DFT results

## calcium magnesium oxide (CaMgO2) in Pmmn
AM05 results
mean atomic volume: 11.7 Å³/atom

## Pb2ClF5 in I4mm
DFT-r2SCAN results
mean atomic volume: 24.4 Å³/atom

## FeCoAl2 in Fm-3m, at 10 GPa
DFT-HSE06 results
mean atomic volume: 10.7 Å³/atom

## TbZnSn2 in P4/nmm
DFT-r2SCAN results
mean atomic volume: 23.3 Å³/atom

## Ga4Sn2TeS in I-4
DFT-r2SCAN results
mean atomic volume: 27.4 Å³/atom

## Sn3C in R-3m
HSEsol results
mean atomic volume: 22.0 Å³/atom

## ordered Cd0.75Zn0.25O in P-43m
DFT-PBEsol results
mean atomic volume: 14.9 Å³/atom

## HfTi2IrAu2Al3 in Amm2
optB88-vdW results
mean atomic volume: 17.1 Å³/atom

## Zn2SnSiO6 in R3
r2SCAN+D3(BJ)-ATM results
mean atomic volume: 9.7 Å³/atom

## Al2AsPSe8 in C2
SevenNet-0+D3(BJ) (machine-learned potential) results
mean atomic volume: 24.9 Å³/atom

## MgPb2Sn3Te6 in C2/m
DFT-PBEsol results
mean atomic volume: 31.2 Å³/atom

## Cd3Zn2Al in Cmmm
DFT-r2SCAN results
mean atomic volume: 19.3 Å³/atom